First-principles data

Task: estimate the LDA result for Al<sub>2</sub>GaB<sub>3</sub>P<sub>6</sub> (space group No. 8) (remark: doubtful: it includes the strain energy of another functional's geometry).
Answer: ΔE<sub>mix</sub> vs. R3m GaBP<sub>2</sub> and R3m AlBP<sub>2</sub> 0.904 meV per atom